Calculated properties

Calculations on the Sc-Cu-Al compound Sc2Cu5Al5 (No. 47) with DFT-r2SCAN yield a ρλ along the worst axis of 16.4 ×10⁻¹⁶ Ω m².

With DFT-r2SCAN, we obtain for NbNiCu (Immm) a ρλ along the worst axis of 8.67 ×10⁻¹⁶ Ω m².